orthorhombic Rb2GaB5O10·4H2O [C222_1] / DFT-r2SCAN / splitting of the top two valence bands: 0.00 eV
triclinic InNaGe2Cl8 [P-1] / r2SCAN+rVV10 / hole effective mass mh* at 21° to the [01−1] axis: 1.1 m_0 / hole effective mass mh* at 18° from the (100) normal: 2.8 m_0 / hole effective mass mh* at 13° to the [011] axis: 6.4 m_0
tetragonal Ni4LaAs3 [P4/mmm] / DFT-r2SCAN / imaginary part of the interband dielectric function at 3 eV: 8.8 / imaginary part of the interband dielectric function at 5 eV: 8.3
tetragonal CoRb2I5 [I4mm] / DFT-HSE06 / theoretical energy gap: 0.11 eV